Computed values

* HfFePdAl in No. 119, neutral Al-on-Pd antisite defect, 32-atom cell, from the pure elements: PET-OMat-S (machine-learned potential) formation enthalpy 1.22 eV
* CaNiSb₂ in No. 129, neutral Ca vacancy, 32-atom cell, from the pure elements: DFT-PBEsol formation enthalpy 3.24 eV
* V₁₅Ru in No. 221, neutral B in an interstitial position, 32-atom cell, Ru-rich: PET-MAD-S 1.6 (machine-learned potential) formation enthalpy 0.12 eV
* Sr2Zn3InAl4 in P-4m2, neutral Al vacancy (site 1 of 3), 30-atom cell, from the pure elements: DFT-PBEsol formation enthalpy 1.62 eV
* CsCdZn3As3 in Pmm2, neutral Cd interstitial, 32-atom cell, from the pure elements: optB88-vdW (remark: doubtful: it includes the strain energy of another functional's geometry) formation enthalpy 2.17 eV
* TiTaNbRu₃ in No. 99, neutral Nb-on-Ta antisite defect, 24-atom cell, from the pure elements: r²SCAN+SOC formation enthalpy 0.36 eV
* Y3AgIn5 in P31m, neutral In vacancy (12-fold site), 27-atom cell, from the pure elements: DFT-PBEsol formation enthalpy 1.33 eV
* Pb₂SnS₂Se in No. 6, neutral Se vacancy (next to 4 Pb and 2 Sn), 24-atom cell, from the pure elements: DFT-HSE06 (remark: doubtful: it includes the strain energy of another functional's geometry) formation enthalpy 2.22 eV
* Ag4Cu in C2/m, neutral N interstitial, 30-atom cell, Cu-rich: DFT-HSE06 (remark: doubtful: it includes the strain energy of another functional's geometry) formation enthalpy 3.09 eV
* Ta3Nb2Au in P4/mmm, neutral Nb-on-Au antisite, 24-atom cell, from the pure elements: DFT-r2SCAN formation enthalpy -0.08 eV
* MgCdZn₄S₆ in No. 156, neutral H in an interstitial position, 36-atom cell, from the pure elements: DFT-HSE06 (remark: doubtful: it includes the strain energy of another functional's geometry) formation enthalpy 2.57 eV
* Ba₂Pd₄GaSb₃ in No. 115, neutral Ba vacancy, 30-atom cell, from the pure elements: r²SCAN+SOC (remark: doubtful: it includes the strain energy of another functional's geometry) formation enthalpy 3.90 eV
* AuAg2Sn in P4/mmm, neutral Au-on-Ag antisite, 32-atom cell, from the pure elements: DFT-HSE06 (remark: doubtful: it includes the strain energy of another functional's geometry) formation enthalpy 0.01 eV
* BeO in No. 176, neutral O self-interstitial, 36-atom cell, Be-rich: DFT-HSE06 (remark: doubtful: it includes the strain energy of another functional's geometry) formation enthalpy 8.17 eV
* PdAu₇ in No. 225, neutral Pd self-interstitial, 32-atom cell, Pd-rich: DFT-PBEsol (remark: doubtful) formation enthalpy 4.37 eV
* MgYHgTl in F-43m, neutral Y-on-Mg antisite, 32-atom cell, from the pure elements: DFT-r2SCAN formation enthalpy -0.17 eV
* La₂Rh₄AlGe₃ in No. 115, neutral Ge vacancy (4-fold site), 30-atom cell, from the pure elements: PET-OMAD-S (machine-learned potential) formation enthalpy 1.69 eV
* In₅GaP₃As₃ in No. 8, neutral F in an interstitial position, 36-atom cell, from the pure elements: DFT-HSE06 (remark: doubtful: it includes the strain energy of another functional's geometry) formation enthalpy -1.63 eV
* Ba2HfSe4 in P21/m, neutral Li interstitial, 28-atom cell, from the pure elements: optB88-vdW (remark: doubtful: it includes the strain energy of another functional's geometry) formation enthalpy -0.24 eV
* AuHS in No. 39, neutral Au vacancy, 48-atom cell, from the pure elements: HSE06+D3(BJ) (remark: doubtful: it includes the strain energy of another functional's geometry) formation enthalpy 1.48 eV
* La2Ni4P3 in I-4m2, neutral La interstitial, 36-atom cell, from the pure elements: MACE-MPA-0 (machine-learned potential) formation enthalpy 1.40 eV
* BaGeAs₂O₈ in No. 12, neutral O vacancy (site 2 of 3), 36-atom cell, from the pure elements: DFT-PBEsol (remark: doubtful: two programs disagree under PBEsol) formation enthalpy 2.09 eV
* BaZnAl₃ in No. 107, neutral Al self-interstitial, 45-atom cell, from the pure elements: DFT-PBEsol formation enthalpy 1.55 eV
* Pt₂Cu₅Ge in No. 55, neutral Cu-on-Pt antisite defect, 32-atom cell, from the pure elements: OFR2 (remark: doubtful: it includes the strain energy of another functional's geometry) formation enthalpy 0.91 eV